Calculated properties

monoclinic HfO$_{2}$ [P2$_{1}$/c], W$_\text{Hf}$-V$_\text{O}$ complex, charge +2, spin 1, on the O site with 3 Hf at a mean 2.08 Å, about C1 symmetry, nucleus: Hf with 7 O at 2.04 to 2.23 Å, 3.37 Å from the atom with the most spin / r²SCAN on HSE06 geometries / Voronoi spin population of the atom 0.009 electrons
β-SiC, Co$_\text{Si}$ defect, 3C polytype, charge -1, spin 2, about D2d symmetry, nucleus: Co with 4 C at 1.99 Å, part of the defect and with the most spin / DD-PBE0 on HSE06 geometries / Voronoi spin population of the atom 2.694 electrons